Calculated properties

r2SCAN+rVV10 gives the etch step (*O)3Si(OH) + H2O(g) → (*O)2Si(OH)2 + *OH (H2O breaking the Si-O back bond) on α-quartz SiO2(10-10) with 7.6 vicinal silanols per nm² (1.31 nm² cell) a Si-O distance at the transition state (a bond that the reaction forms) of 1.79 Å, a O-H distance at the transition state (a bond that the reaction forms) of 1.34 Å, a scissile O–H bond length in the transition structure of 1.10 Å, a scissile Si–O bond length in the transition structure of 1.95 Å and a lower limit of the transition-state imaginary vibrational frequency of 568 cm-1.

r2SCAN+rVV10 gives the etch step (*GeH)(*Si)2Si(OH) + H2O(g) + H2O(g) → (*GeH)(*Si)Si(OH)2 + *SiH + H2O(g) (H2O breaking the Si-Si back bond, with a second H2O as the proton's relay) on Si0.5Ge0.5(100) surface with OH on the Si atom and H on the Ge atom of every dimer, on alternating sides of the dimer row (at the Si that starts bonded to O at 1.66, Si at 2.35, Si at 2.36 and Ge at 2.47 Å, whose 2.36 Å bond breaks, 1.22 nm² cell) (remark: one random arrangement of the alloy) a Si-O distance at the transition state (a bond that the reaction forms) of 1.71 Å, a O-H distance at the transition state (a bond that the reaction forms) of 1.06 Å, a Si-H distance at the transition state (a bond that the reaction forms) of 1.95 Å, a transition-state O-H bond length, shorter of the two bonds broken of 1.11 Å, an O-H bond length at the saddle point, longer of two broken bonds of 1.40 Å and a TS bond distance of the Si–Si bond cleaved in the reaction of 3.52 Å.